When Ga1 I4 Na3 (space group No. 139) is calculated with BEEF-vdW, the hole mass (harmonic mean over directions) is 0.390 m_e.